Calculated properties

According to r²SCAN+rVV10, Al on W's site in 2H-WS2 (space group P63/mmc) (remark: this charge state isn't settled) has a Q$_{Bader}$(Al), q = 0 of 2.38 e and a Q$_{Bader}$(Al), q = -1 of 2.39 e.